Simulation summary

MEAM (force field) predicts that VPd [P4/mmm] has a min. optical phonon freq. at Γ (imag. as negative) of 196.1 1/cm.